## tetragonal Ba$_2$GaNbO$_6$ (space group P4/mmm, No. 123), -1.6% uniaxial deformation along [100]
hybrid DFT (HSE06) results
lowest optical-branch frequency at the BZ center (negative for an imaginary mode): -145.9 cm^-1

## tetragonal CuMoRu$_4$ (space group I422, No. 97)
PET-OMat-S (machine-learned potential) results
lowest optical-branch frequency at the BZ center (negative for an imaginary mode): 28.76 cm^-1

## rhombohedral Bi$_2$O$_4$Sr$_3$Te$_2$ (space group R-3m, No. 166)
SevenNet-l3i5+D3(BJ) (machine-learned potential) results
lowest optical-branch frequency at the BZ center (negative for an imaginary mode): 25.32 cm^-1

## Ga2BN3 (space group Imm2), at 2.5 GPa
GAM results
lowest optical-branch frequency at the BZ center (negative for an imaginary mode): 164.4 cm^-1

## Fe3Co3Pt4 (space group P3m1)
EAM (force field) results
lowest optical-branch frequency at the BZ center (negative for an imaginary mode): 28.00 cm^-1

## Cs3SbO4 (space group Imm2)
PET-MAD-S 1.6+D3(BJ) (machine-learned potential) results
lowest optical-branch frequency at the BZ center (negative for an imaginary mode): -36.52 cm^-1

## tetragonal CoFe$_3$Ni$_{12}$ (space group P4/mmm, No. 123)
DFT-PBEsol results
lowest optical-branch frequency at the BZ center (negative for an imaginary mode): 91.78 cm^-1

## orthorhombic Al$_2$AsP (space group Pmn2$_1$, No. 31), +2.4% uniaxial deformation along [010]
DFT-PBEsol results
lowest optical-branch frequency at the BZ center (negative for an imaginary mode): 62.62 cm^-1
ε$_∞$ (isotropic average): 9.050
long-wavelength refractive index n$_∞$ averaged over polarisation directions: 3.008

## triclinic C$_6$H$_4$S$_4$ (space group P-1, No. 2), under an applied pressure of 4 GPa
PET-OMat-S+D3(BJ) (machine-learned potential) results
lowest optical-branch frequency at the BZ center (negative for an imaginary mode): 18.07 cm^-1

## MgCdZnTe3 (space group P63mc)
MACE-MPA-0 (machine-learned potential) results
lowest optical-branch frequency at the BZ center (negative for an imaginary mode): 18.73 cm^-1

## tetragonal CN$_4$Y$_5$ (space group I4/m, No. 87)
PET-OMAD-S (machine-learned potential) results
lowest optical-branch frequency at the BZ center (negative for an imaginary mode): 154.2 cm^-1

## trigonal HgSSeZn (space group P3m1, No. 156), (10-10) in-plane biaxial strain of -3%
vdW-DF-C09 results
lowest optical-branch frequency at the BZ center (negative for an imaginary mode): 17.94 cm^-1

## tetragonal NpSSb (space group P4/nmm, No. 129)
DFT-PBEsol results
lowest optical-branch frequency at the BZ center (negative for an imaginary mode): 68.12 cm^-1

## cubic AlLu$_3$O (space group Pm-3m, No. 221)
DFT (r2SCAN) results
lowest optical-branch frequency at the BZ center (negative for an imaginary mode): 94.16 cm^-1

## tetragonal Au$_3$Co$_3$Sn$_2$ (space group P-4m2, No. 115)
MACE-MPA-0 (machine-learned potential) results
lowest optical-branch frequency at the BZ center (negative for an imaginary mode): 47.64 cm^-1

## rhombohedral CClN (space group R3m, No. 160)
DFT (LDA) results
lowest optical-branch frequency at the BZ center (negative for an imaginary mode): 150.3 cm^-1